DFT results

compound; space group; method; result
diyttrium carbide; No. 227; r2SCAN meta-GGA; bulk modulus K 66 GPa
VMn2Co5; I4/mmm; r2SCAN meta-GGA; "elastic stiffness constant C11 327 GPa; elastic stiffness constant C12 67.8 GPa; elastic stiffness constant C13 116 GPa; elastic stiffness constant C33 243 GPa; elastic stiffness constant C44 136 GPa; elastic stiffness constant C66 79.7 GPa"
AlSiP3; No. 62; r2SCAN meta-GGA; "electric field gradient (EFG) Vzz at aluminum nuclei -1.95 ×10²¹ V/m²; EFG asymmetry (Al) 0.51; Al NQCC (absolute value) 6.93 MHz; highest nuclear quadrupole resonance frequency of aluminum 1.98 MHz; electric field gradient (EFG) Vzz at silicon nuclei 0.49 ×10²¹ V/m²; EFG asymmetry (Si) 0.66"
Fr5AgPoO2; No. 123; r2SCAN+rVV10; "me* in the ab plane 0.43 mₑ; electron effective mass along c 0.31 mₑ"
MgFeO(PO4); Cc; r2SCAN+U; "AFM–PM transition temperature TN 120 K; mean-field transition temperature TMF 500 K; Curie–Weiss θ -520 K; width of the magnon spectrum 51 meV; speed of the fastest magnons 26 km/s; velocity of the slowest spin waves 3.2 km/s"
CsAsTeO6; No. 149; r2SCAN meta-GGA; "me* in the ab plane 0.45 mₑ; electron effective mass along c 0.97 mₑ"
Rb4PuO5 (rubidium plutonium oxide); No. 79; r2SCAN+U; theoretical E_gap 1.70 eV
Na2MgMnF6 (sodium magnesium manganese fluoride); No. 14; r2SCAN+U; electron band mass 0.55 mₑ
RbYGeS3; No. 11; r2SCAN+rVV10 shifted to the HSE06 gap; "index of refraction at 589 nm for light polarized 20° from the c-axis 2.34; RI at 589 nm (vibration direction 40° from a) 2.59; b-axis refractive index at 589 nm 3.19"
RbNaMnBr4 (rubidium sodium manganese bromide); No. 11; r2SCAN+U+rVV10; "me*[100] 0.40 mₑ; electron mass parallel to the b-axis 0.40 mₑ; conduction-band effective mass normal to the (001) plane 0.43 mₑ"
Cu3O4 (copper oxide); No. 72; r2SCAN meta-GGA; "Fermi-level DOS projected onto Cu 3d orbitals (per eV per Cu atom) 0.36; Fermi-level DOS projected onto O 2p orbitals (per eV per O atom) 0.25"
NaGaTeSe; No. 9; r2SCAN+rVV10; "electric field gradient (EFG) Vzz at sodium nuclei 0.61 ×10²¹ V/m²; EFG asymmetry (Na) 0.86; Na NQCC (absolute value) 1.54 MHz; highest nuclear quadrupole resonance frequency of sodium 0.860 MHz; electric field gradient (EFG) Vzz at gallium nuclei 3.76 ×10²¹ V/m²; EFG asymmetry (Ga) 0.33"
Ba4SrZn; P4/mmm; r2SCAN meta-GGA; "Ba 5p electron count per atom (filled states) 6.0; Ba 5p-band center vs. EF (occupied states) -14.62 eV; Zn 3d electron count per atom (filled states) 10; Zn 3d-band center vs. EF (occupied states) -7.17 eV"
Ca2FePt3Si4; P-4m2; r2SCAN meta-GGA; bulk modulus K 126 GPa
HfAgZn intermetallic; No. 187; r2SCAN meta-GGA; "electric field gradient (EFG) Vzz at zinc nuclei 6.70 ×10²¹ V/m²; EFG asymmetry (Zn) 0.00; Zn NQCC (absolute value) 19.8 MHz; highest nuclear quadrupole resonance frequency of zinc 5.93 MHz"
YSc2MgO (yttrium scandium magnesium oxide); No. 123; r2SCAN meta-GGA; average interband contribution to Im(ε) in the 800–2500 nm range 22